Calculated properties

We ran rMS-RPBEl on K2ZrTiO6 (Cm) (1 + 1 superlattice) (remark: doubtful: it includes the strain energy of another functional's geometry) and found that its E$_f$ is -2.24 eV per atom.

When tetragonal Mg$_4$S$_2$SeTe (#115) is calculated with PBEsol, the E$_f$ is -1.19 eV per atom.

When tetragonal LaAuCuGaSn (#129) (1/1 SL) is calculated with PET-OMat-S (machine-learned potential), the E$_f$ is -0.57 eV per atom.

We ran PBEsol on trigonal HfZrNi$_2$Cu$_2$Al$_2$ (#164) (2/2 SL) and found that its E$_f$ is -0.51 eV per atom.

We ran r2SCAN on hexagonal TiAu$_2$ (#191) and found that its E$_f$ is -0.34 eV per atom.

When rhombohedral In2Ag2SeSTe2 (R3m) ((1,1) superlattice) is calculated with LDA (remark: doubtful: it includes the strain energy of another functional's geometry), the E$_f$ is -0.17 eV per atom.

When monoclinic HfZrTi$_2$Ge$_2$ (#11) (2/2 SL) is calculated with PET-OMAD-S (machine-learned potential), the E$_f$ is -0.79 eV per atom.

We ran r2SCAN on tetragonal Hf$_2$CrCd (#123) and found that its E$_f$ is 0.08 eV per atom.

We ran MS2 on rhombohedral CoCuNiSi$_3$ (#160) (remark: doubtful: it includes the strain energy of another functional's geometry) and found that its E$_f$ is -0.11 eV per atom.

We ran HSE06 on orthorhombic tungsten dioxide (#62) (remark: doubtful: it includes the strain energy of another functional's geometry) and found that its E$_f$ is -1.64 eV per atom. In experiments on WO2 (P21/c), the formation enthalpy is -563 kJ/mol (298 K).

We ran PET-OMat-S (machine-learned potential) on tetragonal CsNaZn$_2$P$_2$ (#99) and found that its E$_f$ is -0.39 eV per atom.

We ran PBEsol on tetragonal Ir$_2$PtNi (#119) and found that its E$_f$ is 0.01 eV per atom.

We ran PBEsol on monoclinic Zn$_2$GaMg (#12) and found that its E$_f$ is -0.02 eV per atom.

When cubic HfPtNi$_4$ (#216) is calculated with SCAN+rVV10 (remark: doubtful: it includes the strain energy of another functional's geometry), the E$_f$ is -0.55 eV per atom.

When tetragonal V$_2$Pd (#129) is calculated with r2SCAN, the E$_f$ is -0.20 eV per atom.

When monoclinic Mo$_2$Fe$_3$Co$_2$Ni$_3$ (#6) (1/1 SL) is calculated with PBEsol, the E$_f$ is 0.00 eV per atom.